First-principles data

At the r2SCAN+rVV10 level, a shorted parallel-plate capacitor made of (0001)-oriented WZ Ga0.67Sc0.33N and (001)-oriented, nickel-terminated NiAl electrodes (8 cation planes thick, ordered alloy with zigzag chains of the rarer cation, CsCl-type NiAl strained to fit the film, abrupt single-domain model) (remark: not checked against measurements) shows an out-of-plane polarisation at the film centre normalised to the bulk value of 99 %. At the r2SCAN+rVV10 level, the MoSi2(110)/w-Al0.86Sc0.14N(0001)/MoSi2(110) heterostructure under short-circuit boundary conditions (8 cation planes thick, ordered alloy with zigzag chains of the rarer cation, tetragonal MoSi2 strained to fit the film, abrupt single-domain model) (remark: not checked against measurements; the electrode is strained by up to 7.5%; an electrode reconstructed) shows an out-of-plane polarisation at the film centre normalised to the bulk value of 101 %. At the r2SCAN+rVV10 level, an orthorhombic (Pca2_1) HfO2(001) ferroelectric capacitor with Mo(110) electrodes at zero bias (8 cation planes thick, bcc Mo strained to fit the film, abrupt single-domain model, polarization counted from cubic fluorite, with 1/2 O removed and 1/2 N added for each outermost cation at its top interface, polarized toward the top interface) (remark: not checked against measurements) shows an out-of-plane polarisation at the film centre normalised to the bulk value of 95 %. At the r2SCAN+rVV10 level, a short-circuited metal-ferroelectric-metal capacitor with (001)-oriented Pca21 Hf0.5Zr0.5O2 and RuAl(110) electrodes (10 cation planes thick, ordered alloy, CsCl-type RuAl strained to fit the film, abrupt single-domain model, polarization counted from cubic fluorite) (remark: not checked against measurements) shows an out-of-plane polarisation at the film centre normalised to the bulk value of 100 %. At the r2SCAN+rVV10 level, a shorted capacitor of wurtzite Al0.75Y0.25N (0001) between Zr-ended ZrN(111) electrodes (8 cation planes thick, ordered alloy with zigzag chains of the rarer cation, rock-salt ZrN strained to fit the film, abrupt single-domain model) (remark: not checked against measurements; carriers spilled into the film in r2SCAN+rVV10, so barriers and fields reflect a pinned band edge, not the interface) shows an out-of-plane polarisation at the film centre normalised to the bulk value of 105 %. According to r2SCAN+rVV10, the Mo(110)/w-Ga0.67Sc0.33N(0001)/Mo(110) capacitor in short circuit (8 cation planes thick, ordered alloy with zigzag chains of the rarer cation, bcc Mo strained to fit the film, single domain) (remark: not checked against measurements; the electrode is strained by up to 5.2%; an interface reacted) has an out-of-plane polarisation at the film centre normalised to the bulk value of 101 %. At the r2SCAN+rVV10 level, a short-circuited Ir(111)/Hf0.5Zr0.5O2(111)/Ir(111) capacitor with the film in the ferroelectric Pca2_1 phase (6 cation planes thick, ordered alloy, fcc Ir strained to fit the film, abrupt single-domain model, polarization counted from cubic fluorite, with 1/2 O added and 1/2 H added for each outermost cation at its top interface, polarized away from the top interface) (remark: not checked against measurements) shows an out-of-plane polarisation at the film centre normalised to the bulk value of 90 %. According to r2SCAN+rVV10, a shorted capacitor of polar (Pca21) Hf0.5Zr0.5O2 (001) between Mo(110) electrodes (8 cation planes thick, ordered alloy, bcc Mo strained to fit the film, abrupt single-domain model, polarization counted from cubic fluorite, with Hf in place of all the outermost cations at its top interface, polarized toward the top interface) (remark: not checked against measurements) has an out-of-plane polarisation at the film centre normalised to the bulk value of 99 %. According to r2SCAN+rVV10, the Mo(110)/w-Al0.67Sc0.33N(0001)/Mo(110) capacitor in short circuit (8 cation planes thick, ordered alloy with zigzag chains of the rarer cation, bcc Mo strained to fit the film, abrupt single-domain model, with 1/3 N removed and 1/3 O added for each outermost cation at its top interface, polarized away from the top interface) (remark: not checked against measurements) has an out-of-plane polarisation at the film centre normalised to the bulk value of 103 %. At the r2SCAN+rVV10 level, a shorted capacitor of polar (Pca21) Hf0.5Zr0.5O2 (001) between Ti-ended TiN(111) electrodes (8 cation planes thick, ordered alloy, rock-salt TiN strained to fit the film, abrupt single-domain model, polarization counted from cubic fluorite, with 1/2 O removed and 1/2 F added for each outermost cation at its top interface, polarized toward the top interface) (remark: not checked against measurements) shows an out-of-plane polarisation at the film centre normalised to the bulk value of 97 %. At the r2SCAN+rVV10 level, a polar Pca2_1 HfO2(001) slab between the Ti faces of two TiN(111) electrodes shorted together (8 cation planes thick, rock-salt TiN strained to fit the film, abrupt single-domain model, polarization counted from cubic fluorite, with 1/2 F added for each outermost cation at its top interface, polarized toward the top interface) (remark: not checked against measurements) shows an out-of-plane polarisation at the film centre normalised to the bulk value of 94 %. At the r2SCAN+rVV10 level, a capacitor stack at 0 V (film: wurtzite Zn0.67Mg0.33O (0001), both electrodes: B-terminated ZrB2 (0001)) (8 cation planes thick, ordered alloy with zigzag chains of the rarer cation, AlB2-type ZrB2 strained to fit the film, abrupt single-domain model) (remark: not checked against measurements; carriers spilled into the film in r2SCAN+rVV10, so barriers and fields reflect a pinned band edge, not the interface) shows an out-of-plane polarisation at the film centre normalised to the bulk value of 107 %. According to r2SCAN+rVV10, a shorted capacitor of wurtzite Al0.67Sc0.33N (0001) on Mo(110) and under Ti-ended TiN(111) (8 cation planes thick, ordered alloy with zigzag chains of the rarer cation, bcc Mo and rock-salt TiN strained to fit the film, abrupt single-domain model, polarized away from the top interface) (remark: not checked against measurements; the top electrode is strained by up to 5.6%) has an out-of-plane polarisation at the film centre normalised to the bulk value of 104 %. At the r2SCAN+rVV10 level, a shorted parallel-plate capacitor made of (0001)-oriented WZ ZnO and (111)-oriented, nitrogen-terminated TiN electrodes (8 cation planes thick, rock-salt TiN strained to fit the film, single domain) (remark: not checked against measurements; an electrode reconstructed; an interface reacted) shows an out-of-plane polarisation at the film centre normalised to the bulk value of 99 %. According to r2SCAN+rVV10, a shorted capacitor of polar (Pca21) Hf0.5Zr0.5O2 (001) on Ti-ended TiN(111) and under Ta-ended TaN(111) (8 cation planes thick, ordered alloy, rock-salt TiN and rock-salt TaN strained to fit the film, abrupt single-domain model, polarization counted from cubic fluorite, polarized toward the top interface) (remark: not checked against measurements) has an out-of-plane polarisation at the film centre normalised to the bulk value of 113 %.